DFT results

compound; symmetry; system; method; remark; log10 of the vacancies per host atom needed to trap half of the H (100 °C); log10 of the vacancies per host atom needed to trap half of the H (400 °C); log10 of the vacancies per host atom needed to trap half of the H (800 °C)
cubic W; No. 223; H bound to a monovacancy, lowest in energy of the symmetry-distinct W sites; r²SCAN; not checked against measurements; -13.4; -7.4; -4.7